First-principles data

Task: estimate the one-shot HSE06 on r2SCAN+rVV10 orbitals and geometries result for a freestanding Hf0.5Zr0.5O2 membrane with (110) faces and 4 cation layers, derived from the polar oIII polymorph (Pca2_1) (polar axis c, Hf and Zr in alternate planes, bare) (remark: not checked against measurements; the k-mesh can miss a band edge).
Answer: Eea relative to the bulk conduction-band edge (mean of both sides) 1.10 eV

Q: What does one-shot HSE06 on r2SCAN+rVV10 orbitals and geometries give for a freestanding HfO2 membrane with (111) faces and 5 cation layers, derived from the polar oIII polymorph (Pca2_1) (polar axis c, 1×2 cell, with 3 × (F⁻ added on the positive face and O replaced by F on the negative face) per 90 Å² cell) (remark: not checked against measurements; the k-mesh can miss a band edge)?
A: The depth of the bulk conduction band minimum below the vacuum level of the positive polar face is 1.88 eV and the EA (bulk band edge, negative polar face) is 1.16 eV.

Q: What does one-shot HSE06 on r2SCAN+rVV10 orbitals and geometries give for a freestanding ZrO2 membrane with (111) faces and 10 cation layers, derived from the polar oIII polymorph (Pca2_1) (polar axis c, with 4 H2O taken up on each face and 1 × (H⁺ taken off on the positive face and H⁺ added on the negative face) per 46 Å² cell) (remark: not checked against measurements; some molecules are loosely bound and turn easily; sensitive to the arrangement of H; the k-mesh can miss a band edge)?
A: The depth of the bulk conduction band minimum below the vacuum level of the positive polar face is 1.49 eV and the EA (bulk band edge, negative polar face) is 0.44 eV.